DFT results

Formula & Space group & Theory & Remark & Result \\
\hline
Zn₃Se₂Te & No. 25 & PBEsol & doubtful & average high-frequency dielectric constant 8.130; lattice thermal conductivity at 300 K, averaged over x, y and z 10.86 W/(m K); Tr(κL)/3 at 300 K with zero isotopic mass variance 11.22 W/(m K); mean long-wavelength refractive index 2.851 \\
IrSnTe & No. 14 & PBEsol & doubtful & average high-frequency dielectric constant 23.70; mean long-wavelength refractive index 4.868 \\
Y4Se5S & P-1 & PBEsol & - & average high-frequency dielectric constant 7.788; mean long-wavelength refractive index 2.791 \\
TiSiO₄ & No. 186 & PBEsol & - & average high-frequency dielectric constant 2.595; mean long-wavelength refractive index 1.611; Δn (ne − no) 0.004 \\